DFT-r2SCAN gives trigonal Ag1 Al2 Au2 La1 in #164 a states at the Fermi level per eV per atom of its element (La 5d) of 1.01, a states at the Fermi level per eV per atom of its element (La 4f) of 0.074, a states at the Fermi level per eV per atom of its element (Ag 4d) of 0.065, a states at the Fermi level per eV per atom of its element (Au 5d) of 0.11 and a states at the Fermi level per eV per atom of its element (Al 3p) of 0.50. DFT-r2SCAN gives cubic Ca1 La1 Zn4 in #216 a states at the Fermi level per eV per atom of its element (Ca 3d) of 0.54, a states at the Fermi level per eV per atom of its element (La 5d) of 0.84, a states at the Fermi level per eV per atom of its element (La 4f) of 0.12 and a states at the Fermi level per eV per atom of its element (Zn 3d) of 0.009. DFT-r2SCAN gives tetragonal Ge2 Sc4 Sn1 in #122 a states at the Fermi level per eV per atom of its element (Sc 3d) of 0.25, a states at the Fermi level per eV per atom of its element (Sn 5s) of 0.001, a states at the Fermi level per eV per atom of its element (Sn 5p) of 0.019, a states at the Fermi level per eV per atom of its element (Ge 4s) of 0.001 and a states at the Fermi level per eV per atom of its element (Ge 4p) of 0.012. r2SCAN+rVV10 gives orthorhombic Ba2 Bi1 Sn2 in #65 a states at the Fermi level per eV per atom of its element (Ba 5d) of 0.28, a states at the Fermi level per eV per atom of its element (Sn 5s) of 0.040, a states at the Fermi level per eV per atom of its element (Sn 5p) of 0.32, a states at the Fermi level per eV per atom of its element (Bi 6s) of 0.031 and a states at the Fermi level per eV per atom of its element (Bi 6p) of 0.20. DFT-r2SCAN gives monoclinic Ba2 In1 Ir2 in #15 a states at the Fermi level per eV per atom of its element (Ba 5d) of 0.24, a states at the Fermi level per eV per atom of its element (Ir 5d) of 0.42, a states at the Fermi level per eV per atom of its element (In 5s) of 0.044 and a states at the Fermi level per eV per atom of its element (In 5p) of 0.58. DFT-r2SCAN predicts that tetragonal Li1 Mg1 Sn2 Sr1 in #119 has a states at the Fermi level per eV per atom of its element (Sr 4d) of 0.20, a states at the Fermi level per eV per atom of its element (Sn 5s) of 0.016 and a states at the Fermi level per eV per atom of its element (Sn 5p) of 0.42. DFT-r2SCAN gives monoclinic Cu1 Mg1 Pd4 in #12 a states at the Fermi level per eV per atom of its element (Pd 4d) of 0.46 and a states at the Fermi level per eV per atom of its element (Cu 3d) of 0.17. DFT-r2SCAN gives monoclinic Nb2 V1 W8 in #12 a states at the Fermi level per eV per atom of its element (Nb 4d) of 0.35, a states at the Fermi level per eV per atom of its element (V 3d) of 0.49 and a states at the Fermi level per eV per atom of its element (W 5d) of 0.27. DFT-r2SCAN predicts that trigonal Co5 Fe1 in #164 has a states at the Fermi level per eV per atom of its element (Fe 3d) of 0.37 and a states at the Fermi level per eV per atom of its element (Co 3d) of 0.73. DFT-r2SCAN gives hexagonal Ga3 Pt1 Sr2 in #187 a states at the Fermi level per eV per atom of its element (Sr 4d) of 0.57, a states at the Fermi level per eV per atom of its element (Pt 5d) of 0.31, a states at the Fermi level per eV per atom of its element (Ga 4s) of 0.024 and a states at the Fermi level per eV per atom of its element (Ga 4p) of 0.58. DFT-r2SCAN predicts that monoclinic Ga2 Sr2 Zn1 in #12 has a states at the Fermi level per eV per atom of its element (Sr 4d) of 0.55, a states at the Fermi level per eV per atom of its element (Zn 3d) of 0.011, a states at the Fermi level per eV per atom of its element (Ga 4s) of 0.023 and a states at the Fermi level per eV per atom of its element (Ga 4p) of 0.72. DFT-r2SCAN gives orthorhombic Co3 Ga2 Mn1 in #65 a states at the Fermi level per eV per atom of its element (Mn 3d) of 0.46, a states at the Fermi level per eV per atom of its element (Co 3d) of 0.50, a states at the Fermi level per eV per atom of its element (Ga 4s) of 0.024 and a states at the Fermi level per eV per atom of its element (Ga 4p) of 0.17. DFT-r2SCAN gives orthorhombic Al6 Mg1 Ni5 in #65 a states at the Fermi level per eV per atom of its element (Ni 3d) of 0.34 and a states at the Fermi level per eV per atom of its element (Al 3p) of 0.21. DFT-r2SCAN predicts that tetragonal Ge2 Mg2 Rh1 in #127 has a states at the Fermi level per eV per atom of its element (Rh 4d) of 0.35, a states at the Fermi level per eV per atom of its element (Ge 4s) of 0.005 and a states at the Fermi level per eV per atom of its element (Ge 4p) of 0.22. DFT-r2SCAN gives MoPd6Pt in Amm2 a states at the Fermi level per eV per atom of its element (Mo 4d) of 2.09, a states at the Fermi level per eV per atom of its element (Pd 4d) of 0.53 and a states at the Fermi level per eV per atom of its element (Pt 5d) of 0.55. DFT-r2SCAN gives orthorhombic Al5 La2 Zn3 in #72 a states at the Fermi level per eV per atom of its element (La 5d) of 0.40, a states at the Fermi level per eV per atom of its element (La 4f) of 0.091, a states at the Fermi level per eV per atom of its element (Zn 3d) of 0.008 and a states at the Fermi level per eV per atom of its element (Al 3p) of 0.20. DFT-r2SCAN predicts that cubic C1 Rh3 Y1 in #221 has a states at the Fermi level per eV per atom of its element (Y 4d) of 0.014, a states at the Fermi level per eV per atom of its element (Rh 4d) of 0.11 and a states at the Fermi level per eV per atom of its element (C 2p) of 0.048. DFT-r2SCAN gives rhombohedral copper aluminum selenide in #160 a states at the Fermi level per eV per atom of its element (Cu 3d) of 0.066, a states at the Fermi level per eV per atom of its element (Al 3p) of 0.010 and a states at the Fermi level per eV per atom of its element (Se 4p) of 0.037. DFT-r2SCAN predicts that monoclinic Li2 Pa1 Se4 Ti1 in #10 has a states at the Fermi level per eV per atom of its element (Pa 6d) of 0.079, a states at the Fermi level per eV per atom of its element (Pa 5f) of 0.046, a states at the Fermi level per eV per atom of its element (Ti 3d) of 0.13 and a states at the Fermi level per eV per atom of its element (Se 4p) of 0.007. DFT-r2SCAN gives trigonal Hf3 Nb1 Zn8 in #156 a states at the Fermi level per eV per atom of its element (Hf 5d) of 0.88, a states at the Fermi level per eV per atom of its element (Nb 4d) of 1.36 and a states at the Fermi level per eV per atom of its element (Zn 3d) of 0.015. r2SCAN+rVV10 gives In4Sn4Bi3 in P-1 a states at the Fermi level per eV per atom of its element (In 5s) of 0.095, a states at the Fermi level per eV per atom of its element (In 5p) of 0.33, a states at the Fermi level per eV per atom of its element (Sn 5s) of 0.080, a states at the Fermi level per eV per atom of its element (Sn 5p) of 0.43, a states at the Fermi level per eV per atom of its element (Bi 6s) of 0.051 and a states at the Fermi level per eV per atom of its element (Bi 6p) of 0.39. DFT-r2SCAN predicts that Mg2Ag2Al in C2/c has a states at the Fermi level per eV per atom of its element (Ag 4d) of 0.036 and a states at the Fermi level per eV per atom of its element (Al 3p) of 0.54. DFT-r2SCAN gives Ac3Al4Sn2 in C2/m a states at the Fermi level per eV per atom of its element (Ac 6d) of 0.60, a states at the Fermi level per eV per atom of its element (Ac 5f) of 0.060, a states at the Fermi level per eV per atom of its element (Al 3p) of 0.14, a states at the Fermi level per eV per atom of its element (Sn 5s) of 0.012 and a states at the Fermi level per eV per atom of its element (Sn 5p) of 0.093. DFT-r2SCAN gives tetragonal Li5 Pt2 Si1 in #115 a states at the Fermi level per eV per atom of its element (Pt 5d) of 0.21 and a states at the Fermi level per eV per atom of its element (Si 3p) of 0.67.